Simulation summary

At the r²SCAN+SOC level, conduction-band electrons in rhombohedral AgLaO₂ [R3̄m] shows a (S²σ/τ)_max at room temperature of 12 ×10¹⁰ W/(m K² s), a (S²σ/τ)_max at T = 600 K of 34 ×10¹⁰ W/(m K² s) and a (S²σ/τ)_max at T = 900 K of 52 ×10¹⁰ W/(m K² s).
According to r²SCAN+SOC, free holes in tetragonal BiInPd₂Hf₂ [I4̄2d] (remark: The undoped crystal's own electrons and holes change the coefficient by 10 μV/K or more up to 10¹⁹ per cm³ at 600 K and up to 10²⁰ at 900 K, and the second set's often at heavier doping and lower temperature too. Those values, of which some even have their sign reversed, hang on the gap, and on giving electrons and holes the same relaxation time. HSE06 gives these bands a gap of 0.46 eV) has a S (300 K, doping 1e+18 cm⁻³) of 589 μV K⁻¹, a S (300 K, doping 1e+19 cm⁻³) of 394 μV K⁻¹, a S (300 K, doping 1e+20 cm⁻³) of 201 μV K⁻¹ and a S (300 K, doping 1e+21 cm⁻³) of 54 μV K⁻¹.
According to r2SCAN, Sr2ScAlO5 [Ima2] has a second-order elastic constant C44 of 76.3 GPa, a second-order elastic constant C55 of 54.5 GPa and a second-order elastic constant C66 of 68.9 GPa.
At the r2SCAN level, triclinic AlKAs₂O₇ [P1̄] (temp. 300 K) shows an a-axis phonon thermal conductivity κph of 2.1 W/(m·K), a lattice thermal conductivity along the b axis of 2.2 W/(m·K) and a lattice thermal conductivity κl in the c direction of 2.0 W/(m·K).